With r2SCAN+rVV10, we obtain for the reaction Zn-O + HF → Zn-F + H-O of one molecule with one Zn-O bond in amorphous phase of Zn2SiO4 (saddle-point configuration, typical Zn–O bond 2.05 Å, attacked Zn with 4 O, leaving O bonded to 1 Si and 2 Zn, angles to the bond 104° and 116°) (remark: a learned potential made the glass; other bonds change too) a distance from the attacked Zn to the leaving O of 2.43 Å, a distance from the attacked Zn to the molecule's F of 2.12 Å, a distance from the molecule's F to the transferred H of 1.52 Å and a distance from the leaving O to the transferred H of 1.01 Å.